First-principles data

Within r2SCAN meta-GGA, ordered Mg₀.₅Zn₀.₅O in Pmc2₁, #26 is found to have a lattice parameter a of 3.265 Å, a unit-cell parameter b of 5.614 Å and a unit-cell parameter c of 5.153 Å.
Within TPSS, Se substituting for P (site 2 of 4) in In3GaP4 in R3m (25% Se) is found to have a theoretical energy of the lowest unoccupied state relative to the highest occupied state of 0.000 eV.
Within r²SCAN+rVV10, an atomically thin sheet of Mo1 S6 Sn2 in C2/m, #12 (1L) (remark: doubtful: the cells may differ in a second way, such as a distortion that only some of them made, so their differences needn't come from the stated change) is found to have an E_vac − E_F of 6.15 eV.
Within revPBE+D3(BJ), the H1 In1 O2 (100) surface in Pmn2₁, #31 (t_film = 8.1 Å) is found to have a CBM depth below vacuum of 4.27 eV.
Within r²SCAN+D3(BJ), HfZr2S2Se2Te2 in C2 is found to have a density of states within about 0.4 eV of the Fermi energy of 0.070 states/eV per atom.
Within HSE06 hybrid DFT, the Ag1 Co2 Na1 O4 (010) surface in C2/m, #12 (t_film = 5.7 Å) (remark: doubtful: the step to a band edge, which was taken from another method's bands, may not hold here) is found to have a theoretical minimum vertical band gap of 2.573 eV.
Within AM05, Cd4 Mg1 O6 Zn1 in Cm, #8 (remark: doubtful: it includes the strain energy of another functional's geometry) is found to have an enthalpy of mixing ΔH_mix from the C2/m end members Mg₅ZnO₆ and Cd₅ZnO₆ of 25.25 meV/atom.
A (110)-oriented surface of gallite (CuGaS₂) (t_film = 7.6 Å) was studied in DFT-LDA, where its CBM depth below vacuum equals 4.25 eV.
Within B3LYP, neutral antisite beryllium on the sulfur sublattice (site 1 of 3) in Be4 Cd1 S3 Se2 in R3m, #160 (supercell size: 40 atoms) is found to have a theoretical width of the largest electronic gap close to E_F of 1.336 eV, a theoretical energy of the lowest unoccupied state relative to the highest occupied state of 1.336 eV and a largest atomic spin magnetic moment of 0.433 μB.
ordered Mg₀.₅Cd₀.₅F₂ in P4/mmm, #123 was studied in r2SCAN meta-GGA, where its reciprocal of the direction-averaged inverse hole effective mass equals 2.042 m₀.
ordered Ga₀.₅Al₀.₅Ni in Fm-3m, #225 was studied in DFT (PBE), where its density of states within about 0.4 eV of the Fermi energy equals 0.466 states/eV per atom.
Within r2SCAN meta-GGA, the Cr2 Sb1 Te1 (11-20) surface in P-6m2, #187 (t_film = 8.0 Å) is found to have a net magnetization of 1.75 μ_B/atom.